Calculations on Li2AgF6 (P42/mnm) (compare: mixture) with PBE against the same mixture yield an E(compound) − E(competing-phase mixture) in DFT-PBE of -3 meV atom⁻¹.

Calculations on KPt3O6 (Cmmm) with r2SCAN yield a formation energy of -0.8 eV/atom.

Calculations on Rb2FeF4 (I4/mmm) with HSE06 yield a calculated VBM–CBM gap of 3.5 eV.

Calculations on MgMn2Sb2 (P-3m1) with r2SCAN yield a highest magnetic moment on any atom of 4.20 Bohr magnetons.

With r²SCAN+rVV10, we obtain for rubidium tetrabromopalladate (Rb2PdBr4) (Cmce) a formation energy of -1.3 eV/atom.

With the learned potential PET-OMATPES, at its own relaxed structure and not DFT's, we obtain for Sr2CoZr2O7 (Cmcm) an equilibrium volume predicted by a machine-learned interatomic potential of 15.15 A^3/atom, a MLIP formation energy (MLIP-relaxed structures) of -3.080 eV/atom and an energy relative to competing phases from a machine-learning potential at its own optimized geometries of 107 meV atom⁻¹.

With r2SCAN, we obtain for Ni4Rh3Pt (C222) a total magnetic moment per atom of 0.8 Bohr magnetons per atom.

Calculations on LiCa10Al (I4/mmm) with r2SCAN yield a density of 1.59 g cm⁻³, a formation energy with respect to competing phases of 18 meV atom⁻¹, an atomisation energy per atom of 2.21 eV/atom and a DOS(E_F) of 1.04 per eV per atom.

Calculations on Li5Cu3Re8O32 (P2/m) with r2SCAN yield a total magnetic moment per atom of 0.0 Bohr magnetons per atom.

Calculations on NiV3S6 (P1) with r2SCAN (remark: the magnetic order is undecided) yield a highest magnetic moment on any atom of 1.41 Bohr magnetons, a saturation magnetic polarisation J_s of 0.21 T and an absolute spin polarisation at the Fermi level of 100 %.

With PBEsol, Reuss's bound at 300 K, we obtain for Ba3Be2Si2O9 (C2) a PBEsol Reuss bulk modulus K_R at 300 K of 71 GPa.

Calculations on CaMnP2 (P21/m) with r2SCAN yield an average volume per atom of 19 A^3/atom.

Calculations on Ti3Sn2 (R-3m) with r2SCAN yield a formation energy of -0.3 eV/atom.

Calculations on EuInBS4 (I-4) with r²SCAN+rVV10 yield an average volume per atom of 21 A^3/atom.

With r2SCAN, we obtain for MgTi4Pd3 (P4/mmm) a formation energy of -0.5 eV/atom.

Calculations on GaSe6Cl3 (Cm) with rev-vdW-DF2 yield an average volume per atom of 34 A^3/atom.